Q: What does DFT-r2SCAN give for P substituting for N (P_N) in Hf6 In1 N1 [R-3, No. 148] (1 in 4)?
A: The density of states within about 0.4 eV of the Fermi level is 0.763 states/eV per atom.

Task: estimate the DFT-PBEsol result for a neutral In antisite on the Ti site (In_Ti) (next to 4 In and 4 Ti) in In1 Ti3 [Fm-3m, No. 225] (32-atom cell, Ti-rich).
Answer: formation energy 0.82 eV

Q: What does DFT-PBEsol give for the (010) σ-Ni2P2O7 surface [P21/c, No. 14] (14.7 Å film) (remark: not the ground state)?
A: The calculated band gap is 0.49 eV.

Task: estimate the HSE03 result for InSb-IV [Cmcm, No. 63].
Answer: density of states within about 0.4 eV of the Fermi level 0.293 states/eV per atom

Task: estimate the HSE12s result for the (100) In2 Sn1 Sr1 Zn1 surface [I4mm, No. 107] (7.1 Å film) (remark: doubtful: it includes the strain energy of another functional's geometry).
Answer: surface energy 0.54 J/m²

Q: What does SOGGA11 give for a neutral H interstitial in Ti3VGe4Si4 [C2] (36-atom cell, from the pure elements) (remark: doubtful: it includes the strain energy of another functional's geometry)?
A: The formation energy is 0.81 eV.

Task: estimate the DFT-HSE06 result for Ag1 Cl6 Cs1 Ru1 [P312, No. 149].
Answer: magnetic moment 0.22 μB per atom

Task: estimate the PBEsol+DMFT result for a (101) thin film of B1 Mg2 Pd2 Pt4 (about 9 Å thick ({111} on the underlying cubic axes), with Cd for the outermost Mg).
Answer: largest lasting moment of a d shell in the paramagnet 0.019 μB, largest instantaneous moment of a d shell 0.651 μB and mass enhancement of the quasiparticles 1.003

Task: estimate the DFT-HSE06 result for the (010) Ga1 O1 surface [Immm, No. 71] (6.0 Å film).
Answer: mean distance to the nearest neighbour 1.909 Å, distance between the film's outermost nuclei 3.945 Å and shortest distance between two atoms 1.890 Å

Task: estimate the DFT-PBEsol result for the (110) P1 Rb1 S3 surface [Immm, No. 71] (5.4 Å film).
Answer: ionization energy 5.28 eV

Task: estimate the DFT-r2SCAN result for the (110) surface of Ti3V2N4 [C2/m] (11.1 Å film).
Answer: work function 3.86 eV

Q: What does r²SCAN+rVV10 give for the (110) N4 V1 Zr4 surface [I4/m, No. 87] (9.8 Å film) (remark: doubtful: it includes the strain energy of another functional's geometry)?
A: The surface energy is 3.02 J/m².